Simulation summary

| compound | symmetry | case | functional | average bond length from Sb to its 12 closest atoms [Å] |
|---|---|---|---|---|
| Ag2BiSb | Pma2 | 2 + 2 superlattice | DFT-r2SCAN | 3.415 |